First-principles data

[HISS] O dangling bond (backed by one Si) with added F near the interface of SiO2 on the polar faces of 4H-SiC, 3.3 Å into the amorphous SiO2 from interface 1, the Si face, (0001), of 4H-SiC against SiO2 (remark: one site in one model; the site was built around H, so may be tight; a lower structure may be missing; the passivant doesn't stay bonded at the defect; the defect moves or rebonds away from this site; its depth differs with its charge; not checked against measurements): passivation reaction energy (negative if exothermic) exchanging atoms with F2 molecules (Fermi level at mid-gap of 4H-SiC) = -4.06 eV, passivation reaction energy (negative if exothermic) from HF, releasing 1/2 H2 (Fermi level at mid-gap of 4H-SiC) = -1.02 eV
[HISS] an N dangling bond (backed by two Si) with added F near the interface of Si3N4 on the polar faces of Al0.25Ga0.75N, 4.6 Å into the amorphous Si3N4 from interface 2, the N face, (000-1), of Al0.25Ga0.75N against Si3N4 (remark: one site in one model; the site was built around H, so may be tight; a lower structure may be missing; the passivant doesn't stay bonded at the defect; the defect moves or rebonds away from this site; not checked against measurements): passivation reaction energy (negative if exothermic) exchanging atoms with F2 molecules (Fermi level at mid-gap of Al0.25Ga0.75N) = -1.46 eV, passivation reaction energy (negative if exothermic) from HF, releasing 1/2 H2 (Fermi level at mid-gap of Al0.25Ga0.75N) = 1.58 eV
[DFT-r2SCAN] V_N–F pair near the Al2O3/GaN(0001) heterointerface, 4.1 Å into the GaN from interface 1, the Ga face, (0001), of GaN against Al2O3 (remark: one site in one model; not checked against measurements): passivation reaction energy (negative if exothermic) exchanging atoms with F2 molecules (Fermi level at mid-gap of GaN) = -4.36 eV, passivation reaction energy (negative if exothermic) from HF, releasing 1/2 H2 (Fermi level at mid-gap of GaN) = -1.55 eV
[DFT-HSE06] nitrogen-vacancy–fluorine complex near the interface of Si3N4-capped polar GaN, 3.9 Å into the GaN from interface 1, the Ga face, (0001), of GaN against Si3N4 (remark: one site in one model; not checked against measurements): passivation reaction energy (negative if exothermic) exchanging atoms with F2 molecules (Fermi level at mid-gap of GaN) = -4.23 eV, passivation reaction energy (negative if exothermic) from HF, releasing 1/2 H2 (Fermi level at mid-gap of GaN) = -1.33 eV